## UFeSi (uranium iron silicide) (Pnma, orthorhombic)
DFT (r2SCAN) results
electric field gradient V_zz at Fe: 1.60 ×10²¹ V/m²
EFG asymmetry parameter η at the Fe site: 0.94
electric field gradient V_zz at Si: 1.38 ×10²¹ V/m²
EFG asymmetry parameter η at the Si site: 0.21

## C8H12Cu2O8P2 (P2_1/c, monoclinic)
r2SCAN+rVV10 results
b-axis hole mass m_h,b: 3.0 m_e
hole mass parallel to the c-axis: 4.3 m_e
effective mass of holes normal to the (100) plane: 9.2 m_e